We ran DD-r²SCAN on oxygen-site nitrogen (N_O) in monoclinic zirconia (P21/c, No. 14) (on O bonded to 3 Zr at 2.09 Å on average, magnetization 1 μB per cell at charge +4 and 0 μB per cell at charge +3, not the lowest-energy form at charge +3) (remark: it has rearranged away from the named sites; one charge is never the lowest (negative U)) and found that its ΔQ (+4/+3) is 2.79 amu^½ Å and its maximum ionic displacement between the +4 and +3 charge states is 0.33 angstrom.

We ran HISS on the carbon–lanthanum complex (C_O–La_Hf) in m-hafnium oxide (on O bonded to 3 Hf at 2.08 Å on average, magnetization 1 μB per cell at charge +2 and 2 μB per cell at charge +1, not the lowest-energy form at charge +2) (remark: it has rearranged away from the named sites; one charge is never the lowest (negative U)) and found that its ΔQ (+2/+1) is 3.11 amu^½ Å and its maximum ionic displacement between the +2 and +1 charge states is 0.18 angstrom.

When an interstitial iron atom (Fe_i) in wurtzite gallium nitride (net magnetization 5 μB (q = +3), 4 μB (q = +2)) is calculated with DFT (r2SCAN) (remark: one charge would lose its carrier to a band), the ΔQ (+3/+2) is 2.39 amu^½ Å and the maximum ionic displacement between the +3 and +2 charge states is 0.24 angstrom.

We ran DFT (r2SCAN) on Cu on Al's site in rhombohedral LaAlO3 (R-3c) (net spin 2 μB at charge 0 and 1 μB at charge -1) and found that its ΔQ (0/-1) is 2.10 amu^½ Å and its maximum ionic displacement between the 0 and -1 charge states is 0.11 angstrom.

We ran DFT (r2SCAN) on nitrogen-site chlorine (Cl_N) in wurtzite aluminum nitride (P63mc, No. 186) (net magnetization 0 μB (q = +2), 1 μB (q = +1)) and found that its ΔQ (+2/+1) is 1.89 amu^½ Å and its maximum ionic displacement between the +2 and +1 charge states is 0.24 angstrom.

When the zinc–hydrogen complex (Zn_In–H_i) in bixbyite indium oxide (on In bonded to 6 O at 2.19 Å on average, magnetization 1 μB per cell at charge +1 and 0 μB per cell at charge 0, not the lowest-energy form at charge 0) is calculated with HISS, the ΔQ (+1/0) is 3.49 amu^½ Å and the maximum ionic displacement between the +1 and 0 charge states is 0.28 angstrom.

We ran DD-r²SCAN on Al on Si's site next to a vacancy of O in alpha-quartz SiO2 (P3221) (net spin 1 μB at charge 0 and 0 μB at charge -1) (remark: one charge is never the lowest (negative U)) and found that its ΔQ (0/-1) is 3.03 amu^½ Å and its maximum ionic displacement between the 0 and -1 charge states is 0.41 angstrom.

When lanthanum-site bismuth (Bi_La) in hexagonal lanthanum oxide (net magnetization 0 μB (q = +2), 1 μB (q = +1)) is calculated with DFT (r2SCAN) (remark: one charge is never the lowest (negative U)), the ΔQ (+2/+1) is 10.90 amu^½ Å and the maximum ionic displacement between the +2 and +1 charge states is 1.12 angstrom.

We ran hybrid DFT (HSE06) on a vacant zinc site (Vac_Zn) in zinc-blende ZnTe (net magnetization 1 μB (q = -1), 0 μB (q = -2)) and found that its ΔQ (-1/-2) is 3.03 amu^½ Å and its maximum ionic displacement between the -1 and -2 charge states is 0.13 angstrom.

When Si on Ge's site next to a vacancy of Ge in diamond-cubic Ge (Fd-3m) (net spin 2 μB at charge -2 and 1 μB at charge -3) is calculated with HISS (remark: the spin is unsure; the pair isn't bound at some charges), the ΔQ (-2/-3) is 2.72 amu^½ Å and the maximum ionic displacement between the -2 and -3 charge states is 0.14 angstrom.

When the antimony–tellurium complex (Sb_Si–Te_Si) in silicon-I (net magnetization 0 μB (q = +3), 1 μB (q = +2)) is calculated with HISS (remark: the pair isn't bound at some charges), the ΔQ (+3/+2) is 2.91 amu^½ Å and the maximum ionic displacement between the +3 and +2 charge states is 0.25 angstrom.

When an interstitial nitrogen atom (N_i) in 3C-silicon carbide (net magnetization 1 μB (q = 0), 0 μB (q = -1)) is calculated with HISS, the ΔQ (0/-1) is 3.12 amu^½ Å and the maximum ionic displacement between the 0 and -1 charge states is 0.42 angstrom.

We ran DFT (r2SCAN) on hafnium-site silicon (Si_Hf) in ordered Hf0.5Zr0.5O2 (Pc, No. 7) (total spin moment of 0 μB in the 0 charge state and 1 μB in the -1 charge state, with a metastable structure in the -1 charge state) (remark: it has rearranged away from the named sites) and found that its ΔQ (0/-1) is 2.16 amu^½ Å and its maximum ionic displacement between the 0 and -1 charge states is 0.21 angstrom.

We ran hybrid DFT (HSE06) on an As vacancy near the heterointerface of In0.5Al0.5As grown pseudomorphically on In0.5Ga0.5As(001) (In0.5Al0.5As side of interface 1, d = 2.2 Å, NN = 2 Al + 2 In) (remark: one site in one model; one charge is only metastable; this method missed its lab check; includes rebonding) and found that its ΔQ (+3/+1) is 18.0 amu^½ Å.

We ran hybrid DFT (HSE06) on selenium-site chlorine (Cl_Se) in 2H-tungsten diselenide (P63/mmc, No. 194) (net magnetization 0 μB (q = +1), 1 μB (q = 0)) and found that its ΔQ (+1/0) is 2.77 amu^½ Å and its maximum ionic displacement between the +1 and 0 charge states is 0.26 angstrom.

When the carbon–vacancy complex (C_O–Vac_O) in corundum (alumina) (net magnetization 0 μB (q = 0), 1 μB (q = -1)) is calculated with hybrid DFT (HSE06), the ΔQ (0/-1) is 2.02 amu^½ Å and the maximum ionic displacement between the 0 and -1 charge states is 0.21 angstrom.